According to scalar-relativistic CCSD(T), the Li + Y system (two neutral atoms in free space) (lowest electronic state found, head-on collision, vs. center-of-mass energy) (remark: not checked against measurements; less sure, as one determinant describes the pair poorly) has a distance of closest approach (at 3 eV) of 1.654 Å and a distance of closest approach (at 10 eV) of 1.307 Å. At the scalar-relativistic LDA level, the Cu + Cs system (two neutral atoms in free space) (lowest electronic state found, head-on collision, vs. center-of-mass energy) (remark: not checked against measurements) shows a distance of closest approach (at 1000 eV) of 0.640 Å and a distance of closest approach (at 3000 eV) of 0.4581 Å. According to scalar-relativistic LDA, the Zn + Nb system (two neutral atoms in free space) (lowest electronic state found, head-on collision, vs. center-of-mass energy) (remark: not checked against measurements) has a distance of closest approach (at 1000 eV) of 0.607 Å and a distance of closest approach (at 3000 eV) of 0.4294 Å. At the scalar-relativistic PBE0 level, the Ne + Nb system (two neutral atoms in free space) (lowest electronic state found, head-on collision, vs. center-of-mass energy) (remark: not checked against measurements) shows a distance of closest approach (at 1000 eV) of 0.4704 Å and a distance of closest approach (at 3000 eV) of 0.3072 Å. At the scalar-relativistic r2SCAN level, the V + Au system (two neutral atoms in free space) (lowest electronic state found, head-on collision, vs. center-of-mass energy) (remark: not checked against measurements; r2SCAN's free V atom has a configuration that isn't the lowest in CCSD(T)) shows a distance of closest approach (at 1 eV) of 1.839 Å, a distance of closest approach (at 3 eV) of 1.750 Å, a distance of closest approach (at 10 eV) of 1.575 Å, a distance of closest approach (at 30 eV) of 1.355 Å and a distance of closest approach (at 100 eV) of 1.093 Å. According to scalar-relativistic MP2, the Ti + Ga system (two neutral atoms in free space) (lowest electronic state found, head-on collision, vs. center-of-mass energy) (remark: not checked against measurements) has a distance of closest approach (at 1 eV) of 1.959 Å, a distance of closest approach (at 3 eV) of 1.730 Å, a distance of closest approach (at 10 eV) of 1.515 Å, a distance of closest approach (at 30 eV) of 1.261 Å, a distance of closest approach (at 100 eV) of 0.989 Å and a distance of closest approach (at 300 eV) of 0.742 Å. At the scalar-relativistic MP2 level, the Si + Cs system (two neutral atoms in free space) (lowest electronic state found, head-on collision, vs. center-of-mass energy) (remark: not checked against measurements) shows a distance of closest approach (at 1 eV) of 2.311 Å, a distance of closest approach (at 3 eV) of 2.063 Å, a distance of closest approach (at 10 eV) of 1.755 Å, a distance of closest approach (at 30 eV) of 1.462 Å, a distance of closest approach (at 100 eV) of 1.123 Å and a distance of closest approach (at 300 eV) of 0.822 Å. At the scalar-relativistic Hartree-Fock level, the Ir + Tl system (two neutral atoms in free space) (lowest electronic state found, head-on collision, vs. center-of-mass energy) (remark: not checked against measurements) shows a distance of closest approach (at 300 eV) of 1.044 Å, a distance of closest approach (at 1000 eV) of 0.793 Å and a distance of closest approach (at 3000 eV) of 0.597 Å. At the scalar-relativistic LDA level, the Co + Cs system (two neutral atoms in free space) (lowest electronic state found, head-on collision, vs. center-of-mass energy) (remark: not checked against measurements) shows a distance of closest approach (at 1000 eV) of 0.627 Å and a distance of closest approach (at 3000 eV) of 0.451 Å. According to scalar-relativistic PBE0, the Mg + Ru system (two neutral atoms in free space) (lowest electronic state found, head-on collision, vs. center-of-mass energy) (remark: not checked against measurements) has a distance of closest approach (at 1 eV) of 1.932 Å, a distance of closest approach (at 3 eV) of 1.760 Å, a distance of closest approach (at 10 eV) of 1.506 Å, a distance of closest approach (at 30 eV) of 1.250 Å, a distance of closest approach (at 100 eV) of 0.978 Å and a distance of closest approach (at 300 eV) of 0.731 Å. According to scalar-relativistic CCSD(T), an isolated pair of neutral Co and Os atoms (lowest electronic state found, head-on collision, by centre-of-mass energy) (remark: not checked against measurements; lacks spin-orbit coupling, which matters here; less sure, as one determinant describes the pair poorly) has a distance of closest approach (at 1 eV) of 1.731 Å and a distance of closest approach (at 3 eV) of 1.651 Å. According to scalar-relativistic MP2, the Fe + I system (two neutral atoms in free space) (lowest electronic state found, head-on collision, vs. center-of-mass energy) (remark: not checked against measurements; less sure, as one determinant describes the pair poorly) has a distance of closest approach (at 100 eV) of 1.110 Å. According to scalar-relativistic Hartree-Fock, the C + Ti system (two neutral atoms in free space) (lowest electronic state found, head-on collision, vs. center-of-mass energy) (remark: not checked against measurements) has a distance of closest approach (at 3 eV) of 1.349 Å, a distance of closest approach (at 10 eV) of 1.131 Å, a distance of closest approach (at 30 eV) of 0.929 Å, a distance of closest approach (at 100 eV) of 0.717 Å, a distance of closest approach (at 300 eV) of 0.526 Å and a distance of closest approach (at 1000 eV) of 0.3269 Å. According to scalar-relativistic LDA, an isolated pair of neutral Sr and I atoms (lowest electronic state found, head-on collision, by centre-of-mass energy) (remark: not checked against measurements) has a distance of closest approach (at 1 eV) of 2.161 Å, a distance of closest approach (at 3 eV) of 2.070 Å, a distance of closest approach (at 10 eV) of 1.872 Å, a distance of closest approach (at 30 eV) of 1.600 Å, a distance of closest approach (at 100 eV) of 1.256 Å and a distance of closest approach (at 300 eV) of 0.960 Å. At the scalar-relativistic r2SCAN level, the B + Ne system (two neutral atoms in free space) (lowest electronic state found, head-on collision, vs. center-of-mass energy) (remark: not checked against measurements) shows a distance of closest approach (at 1 eV) of 1.711 Å, a distance of closest approach (at 3 eV) of 1.324 Å, a distance of closest approach (at 10 eV) of 1.003 Å, a distance of closest approach (at 30 eV) of 0.786 Å, a distance of closest approach (at 100 eV) of 0.578 Å and a distance of closest approach (at 300 eV) of 0.4004 Å. At the scalar-relativistic LDA level, an isolated pair of neutral Cr and Xe atoms (lowest electronic state found, head-on collision, by centre-of-mass energy) (remark: not checked against measurements) shows a distance of closest approach (at 1 eV) of 2.266 Å, a distance of closest approach (at 3 eV) of 2.022 Å, a distance of closest approach (at 10 eV) of 1.714 Å, a distance of closest approach (at 30 eV) of 1.436 Å, a distance of closest approach (at 100 eV) of 1.130 Å and a distance of closest approach (at 300 eV) of 0.869 Å. According to scalar-relativistic r2SCAN, the Mn + Cu system (two neutral atoms in free space) (lowest electronic state found, head-on collision, vs. center-of-mass energy) (remark: not checked against measurements) has a distance of closest approach (at 1 eV) of 1.726 Å, a distance of closest approach (at 3 eV) of 1.618 Å, a distance of closest approach (at 10 eV) of 1.423 Å, a distance of closest approach (at 30 eV) of 1.196 Å, a distance of closest approach (at 100 eV) of 0.942 Å and a distance of closest approach (at 300 eV) of 0.723 Å. At the scalar-relativistic LDA level, an isolated pair of neutral Cu and Bi atoms (lowest electronic state found, head-on collision, by centre-of-mass energy) (remark: not checked against measurements; lacks spin-orbit coupling, which matters here) shows a distance of closest approach (at 1 eV) of 1.842 Å, a distance of closest approach (at 3 eV) of 1.761 Å, a distance of closest approach (at 10 eV) of 1.601 Å, a distance of closest approach (at 30 eV) of 1.397 Å and a distance of closest approach (at 100 eV) of 1.144 Å. At the scalar-relativistic LDA level, the Na + Ca system (two neutral atoms in free space) (lowest electronic state found, head-on collision, vs. center-of-mass energy) (remark: not checked against measurements) shows a distance of closest approach (at 1000 eV) of 0.4049 Å and a distance of closest approach (at 3000 eV) of 0.2463 Å. At the scalar-relativistic CCSD(T) level, the Ge + Re system (two neutral atoms in free space) (lowest electronic state found, head-on collision, vs. center-of-mass energy) (remark: not checked against measurements; lacks spin-orbit coupling, which matters here) shows a distance of closest approach (at 1 eV) of 1.833 Å, a distance of closest approach (at 3 eV) of 1.756 Å, a distance of closest approach (at 10 eV) of 1.603 Å and a distance of closest approach (at 100 eV) of 1.128 Å. At the scalar-relativistic LDA level, the Li + Ag system (two neutral atoms in free space) (lowest electronic state found, head-on collision, vs. center-of-mass energy) (remark: not checked against measurements) shows a distance of closest approach (at 1 eV) of 1.515 Å, a distance of closest approach (at 3 eV) of 1.398 Å, a distance of closest approach (at 10 eV) of 1.189 Å, a distance of closest approach (at 30 eV) of 0.966 Å, a distance of closest approach (at 100 eV) of 0.716 Å and a distance of closest approach (at 300 eV) of 0.504 Å. At the scalar-relativistic Hartree-Fock level, the Ag + La system (two neutral atoms in free space) (lowest electronic state found, head-on collision, vs. center-of-mass energy) (remark: not checked against measurements) shows a distance of closest approach (at 3 eV) of 2.192 Å, a distance of closest approach (at 10 eV) of 1.826 Å, a distance of closest approach (at 30 eV) of 1.528 Å, a distance of closest approach (at 100 eV) of 1.231 Å, a distance of closest approach (at 300 eV) of 0.987 Å and a distance of closest approach (at 1000 eV) of 0.730 Å. According to scalar-relativistic CCSD(T), the Br + Tl system (two neutral atoms in free space) (lowest electronic state found, head-on collision, vs. center-of-mass energy) (remark: not checked against measurements; lacks spin-orbit coupling, which matters here) has a distance of closest approach (at 1 eV) of 1.953 Å, a distance of closest approach (at 3 eV) of 1.877 Å, a distance of closest approach (at 10 eV) of 1.709 Å, a distance of closest approach (at 30 eV) of 1.484 Å and a distance of closest approach (at 100 eV) of 1.203 Å. According to scalar-relativistic CCSD(T), an isolated pair of neutral V and Te atoms (lowest electronic state found, head-on collision, by centre-of-mass energy) (remark: not checked against measurements) has a distance of closest approach (at 1 eV) of 1.889 Å, a distance of closest approach (at 3 eV) of 1.812 Å, a distance of closest approach (at 10 eV) of 1.645 Å, a distance of closest approach (at 30 eV) of 1.417 Å, a distance of closest approach (at 100 eV) of 1.133 Å and a distance of closest approach (at 300 eV) of 0.865 Å. At the scalar-relativistic PBE0 level, the P + Au system (two neutral atoms in free space) (lowest electronic state found, head-on collision, vs. center-of-mass energy) (remark: not checked against measurements) shows a distance of closest approach (at 1000 eV) of 0.588 Å and a distance of closest approach (at 3000 eV) of 0.4125 Å. According to scalar-relativistic LDA, the Li + Tc system (two neutral atoms in free space) (lowest electronic state found, head-on collision, vs. center-of-mass energy) (remark: not checked against measurements) has a distance of closest approach (at 1000 eV) of 0.3178 Å and a distance of closest approach (at 3000 eV) of 0.1841 Å. At the scalar-relativistic LDA level, an isolated pair of neutral P and Pt atoms (lowest electronic state found, head-on collision, by centre-of-mass energy) (remark: not checked against measurements; lacks spin-orbit coupling, which matters here) shows a distance of closest approach (at 1 eV) of 1.568 Å, a distance of closest approach (at 3 eV) of 1.527 Å, a distance of closest approach (at 10 eV) of 1.423 Å, a distance of closest approach (at 30 eV) of 1.263 Å and a distance of closest approach (at 100 eV) of 1.037 Å. At the scalar-relativistic r2SCAN level, the Ne + Al system (two neutral atoms in free space) (lowest electronic state found, head-on collision, vs. center-of-mass energy) (remark: not checked against measurements) shows a distance of closest approach (at 1 eV) of 1.882 Å, a distance of closest approach (at 3 eV) of 1.531 Å, a distance of closest approach (at 10 eV) of 1.233 Å, a distance of closest approach (at 30 eV) of 1.006 Å, a distance of closest approach (at 100 eV) of 0.777 Å and a distance of closest approach (at 300 eV) of 0.535 Å. At the scalar-relativistic CCSD(T) level, the Na + Ir system (two neutral atoms in free space) (lowest electronic state found, head-on collision, vs. center-of-mass energy) (remark: not checked against measurements) shows a distance of closest approach (at 300 eV) of 0.758 Å and a distance of closest approach (at 1000 eV) of 0.536 Å. According to scalar-relativistic r2SCAN, an isolated pair of neutral Kr and Pt atoms (lowest electronic state found, head-on collision, by centre-of-mass energy) (remark: not checked against measurements) has a distance of closest approach (at 300 eV) of 0.944 Å, a distance of closest approach (at 1000 eV) of 0.701 Å and a distance of closest approach (at 3000 eV) of 0.514 Å. According to scalar-relativistic MP2, an isolated pair of neutral Ne and Ga atoms (lowest electronic state found, head-on collision, by centre-of-mass energy) (remark: not checked against measurements) has a distance of closest approach (at 3000 eV) of 0.2782 Å. At the scalar-relativistic r2SCAN level, the Mg + Mn system (two neutral atoms in free space) (lowest electronic state found, head-on collision, vs. center-of-mass energy) (remark: not checked against measurements) shows a distance of closest approach (at 1000 eV) of 0.4244 Å and a distance of closest approach (at 3000 eV) of 0.277 Å.